{"formula": "RuIrZn", "sg": "I4mm", "xc": "r2SCAN", "states at the Fermi level [per eV per atom]": 0.68}
{"formula": "Sc₃Pd₄Cu", "sg": "R3̄m", "xc": "r2SCAN", "states at the Fermi level [per eV per atom]": 0.61}